Mg₂Sc₂Ti [I4/mmm, tetragonal]
functional: r2SCAN
lattice parameter a: 3.199 Å
c-axis lattice parameter: 21.57 Å
mass density: 2.805 g/cm³
average nearest-neighbor distance: 3.056 Å

Ti5Co4Al [P4/mmm]
functional: PBEsol+SOC
highest spin magnetic moment among all atomic sites: 0.556 μ_B
magnitude of the largest atomic orbital magnetic moment: 0.019 μ_B

Cs2UBr6 [Fm-3m]
functional: PBEsol
highest spin magnetic moment among all atomic sites: 1.928 μ_B

C₆H₂₂Br₄N₂Sn [P1̄, triclinic], at 3 GPa
functional: PET-MAD-S 1.6+D3(BJ) (machine-learned potential)
lowest optical-branch frequency at the BZ center (negative for an imaginary mode): 46.53 1/cm

USbS [P4/nmm, tetragonal]
functional: HSE06
magnetic moment: 0.97 μ_B/atom

La₂Ni₃MnSi₄ [P4̄m2, tetragonal], on the lattice of La2Ni3MnGe4
functional: PBEsol+DMFT
maximum long-time d-shell magnetic moment in the paramagnetic phase: 3.072 μ_B
max. instantaneous d moment: 3.346 μ_B

Li₂Ba₂AsBi [Pmma, orthorhombic]
functional: HSE06
cell volume per atom: 30.3 Å^3/atom

B19 TiAu [Pmma, orthorhombic], +0.75% uniaxial strain along [010]
functional: TASK
magnetic moment: 0.76 μ_B/atom